First-principles data

[r2SCAN] YPdGe2(013) slab (Immm): surface energy = 1.1 J/m2
[r²SCAN+rVV10] Ba3ScPo2Se3 (P63/mcm), (10-11) surface: surface energy = 0.6 J/m2